Calculated properties

ruthenium aluminide, (110) thin film, ca. 12 Å thick, outermost aluminum exchanged for zirconium by DFT (LDA) -> mean nearest-neighbour distance 2.550 Å, geometric thickness (center to center of the outermost atoms) 10.88 Å, distance from a substituent to the closest unsubstituted atom of the slab 2.567 Å
(010)-oriented ordered Hf0.5Ti0.5Si surface (space group P21/m, #11), slab thickness = 5.5 Å by DFT-PBEsol -> mean nearest-neighbour distance 2.478 Å, slab thickness between the outermost nuclei 3.924 Å, smallest interatomic separation 2.376 Å
(100)-oriented BaHfTe3 surface (space group Pnma, #62), slab thickness = 4.0 Å by DFT-PBEsol -> mean nearest-neighbour distance 2.894 Å, slab thickness between the outermost nuclei 2.694 Å, smallest interatomic separation 2.723 Å
Al2B3P5 (space group Cm), (010) surface, 6.8 Å film by DFT-PBEsol -> mean nearest-neighbour distance 2.019 Å, slab thickness between the outermost nuclei 6.161 Å, smallest interatomic separation 1.906 Å
rock-salt SrO (space group Fm-3m), (110) surface, 3.6 Å film by DFT (LDA) -> mean nearest-neighbour distance 2.273 Å, slab thickness between the outermost nuclei 1.611 Å, smallest interatomic separation 2.273 Å
(110)-oriented TiNbRu2 surface (space group Fm-3m, #225), slab thickness = 8.7 Å by DFT (r2SCAN) -> mean nearest-neighbour distance 2.609 Å, slab thickness between the outermost nuclei 6.772 Å, smallest interatomic separation 2.504 Å
(11-20)-oriented Pb3S2Se surface (space group P-3m1, #164), slab thickness = 4.2 Å by DFT-PBEsol -> mean nearest-neighbour distance 2.714 Å, slab thickness between the outermost nuclei 2.079 Å, smallest interatomic separation 2.692 Å
PbCdTe2 (space group R3m), sheet, 3 layers by PBE+D3(BJ) -> mean nearest-neighbour distance 2.887 Å, geometric thickness (center to center of the outermost atoms) 22.10 Å, mean interlayer distance 8.365 Å
ZrNbC2 (space group R-3m), (11-20) surface, 6.4 Å film by DFT-PBEsol -> mean nearest-neighbour distance 2.112 Å, slab thickness between the outermost nuclei 4.717 Å, smallest interatomic separation 2.042 Å
(110)-oriented calcium oxide surface, slab thickness = 13.3 Å by DFT (LDA) -> mean nearest-neighbour distance 2.279 Å, slab thickness between the outermost nuclei 11.49 Å, smallest interatomic separation 2.226 Å
(100)-oriented GeTiO4 surface (space group Cmmm, #65), slab thickness = 6.4 Å by DFT-PBEsol -> mean nearest-neighbour distance 1.828 Å, slab thickness between the outermost nuclei 5.911 Å, smallest interatomic separation 1.770 Å
(10-10)-oriented anti-CdI2-type dititanium oxide surface, slab thickness = 15.3 Å by DFT-PBEsol -> mean nearest-neighbour distance 2.072 Å, slab thickness between the outermost nuclei 14.07 Å, smallest interatomic separation 1.979 Å
GaAlO3 (space group R-3), (10-11) surface, 12.2 Å film by DFT-PBE -> mean nearest-neighbour distance 1.848 Å, slab thickness between the outermost nuclei 12.00 Å, smallest interatomic separation 1.757 Å
(100)-oriented In2AlAs3 surface (space group I-4m2, #119), slab thickness = 4.3 Å by DFT-PBE -> mean nearest-neighbour distance 2.532 Å, slab thickness between the outermost nuclei 2.832 Å, smallest interatomic separation 2.420 Å
Ge2SeS, sheet by DFT-PBE -> mean nearest-neighbour distance 2.463 Å, geometric thickness (center to center of the outermost atoms) 2.573 Å, lattice parameter a 5.772 Å, lattice constant b 5.780 Å, mean Se–neighbor distance (3 nearest neighbors) 2.621 Å, mean S–neighbor distance (3 nearest neighbors) 2.468 Å
orthorhombic copper monotelluride, ultrathin sheet, 2 ML by r²SCAN+D3(BJ) -> mean nearest-neighbour distance 2.584 Å, geometric thickness (center to center of the outermost atoms) 10.86 Å, mean interlayer distance 7.043 Å
yttrium arsenide, (001) thin film, ca. 12 Å thick, outermost yttrium exchanged for scandium by DFT-PBE -> mean nearest-neighbour distance 2.780 Å, geometric thickness (center to center of the outermost atoms) 8.727 Å, distance from a substituent to the closest unsubstituted atom of the slab 2.668 Å
(110)-oriented ordered Sc0.8In0.2N surface (space group I4/mmm, #139), slab thickness = 9.1 Å by DFT-PBE -> mean nearest-neighbour distance 2.207 Å, slab thickness between the outermost nuclei 7.022 Å, smallest interatomic separation 2.172 Å
TlGaGe2Te2 (space group R3m, #160), ultrathin sheet, 1-layer by PBE+D3(BJ) -> mean nearest-neighbour distance 2.613 Å, geometric thickness (center to center of the outermost atoms) 8.714 Å, lattice parameter a 4.156 Å
SnGeO4 (space group Pmn21), (100) surface, 9.3 Å film by DFT-PBE -> mean nearest-neighbour distance 1.904 Å, slab thickness between the outermost nuclei 8.344 Å, smallest interatomic separation 1.779 Å
(10-10)-oriented alpha-sodium disulfide surface, slab thickness = 17.6 Å by DFT-PBEsol -> mean nearest-neighbour distance 2.465 Å, slab thickness between the outermost nuclei 15.38 Å, smallest interatomic separation 2.127 Å
TaNbAl6 (space group C2/m), (010) surface, 5.8 Å film by DFT-PBE -> mean nearest-neighbour distance 2.714 Å, slab thickness between the outermost nuclei 3.899 Å, smallest interatomic separation 2.679 Å
RhO2 (space group P42/mnm), (001) surface, 7.7 Å film by DFT-PBEsol -> mean nearest-neighbour distance 1.901 Å, slab thickness between the outermost nuclei 6.250 Å, smallest interatomic separation 1.871 Å
(010)-oriented LuZr surface (space group Cm, #8), slab thickness = 6.6 Å by DFT-PBEsol -> mean nearest-neighbour distance 3.061 Å, slab thickness between the outermost nuclei 5.180 Å, smallest interatomic separation 2.987 Å
(11-20)-oriented ordered Cd0.5Zn0.5S surface (space group R3m, #160), slab thickness = 5.9 Å by DFT-PBEsol -> mean nearest-neighbour distance 2.322 Å, slab thickness between the outermost nuclei 4.398 Å, smallest interatomic separation 2.249 Å
(110)-oriented Fe2CoAu surface (space group Pmmm, #47), slab thickness = 6.5 Å by DFT-PBE -> mean nearest-neighbour distance 2.444 Å, slab thickness between the outermost nuclei 4.536 Å, smallest interatomic separation 2.336 Å
Bi4SSe3Te2 (space group C2/m, #12), ultrathin sheet, 1-layer by PBE+D3(BJ) -> mean nearest-neighbour distance 2.921 Å, geometric thickness (center to center of the outermost atoms) 7.252 Å, lattice parameter a 4.169 Å, lattice constant b 7.219 Å
Bi2Sb4Te9 (space group Cm, #8), ultrathin sheet, 1-layer by r²SCAN+D3(BJ) -> mean nearest-neighbour distance 3.033 Å, geometric thickness (center to center of the outermost atoms) 7.483 Å, lattice parameter a 4.295 Å, lattice constant b 22.36 Å
(11-20)-oriented CuFe surface (space group R-3m, #166), slab thickness = 4.9 Å by DFT-PBEsol -> mean nearest-neighbour distance 2.378 Å, slab thickness between the outermost nuclei 3.543 Å, smallest interatomic separation 2.357 Å
(10-10)-oriented RhCo2 surface (space group P-3m1, #164), slab thickness = 11.3 Å by DFT-PBE -> mean nearest-neighbour distance 2.450 Å, slab thickness between the outermost nuclei 9.939 Å, smallest interatomic separation 2.349 Å
(010)-oriented LiAg3Br4 surface (space group C2/m, #12), slab thickness = 4.1 Å by DFT-PBE -> mean nearest-neighbour distance 2.464 Å, slab thickness between the outermost nuclei 3.490 Å, smallest interatomic separation 2.362 Å
(110)-oriented TiAuCu2 surface (space group P4/mmm, #123), slab thickness = 8.9 Å by DFT-PBEsol -> mean nearest-neighbour distance 2.582 Å, slab thickness between the outermost nuclei 6.766 Å, smallest interatomic separation 2.535 Å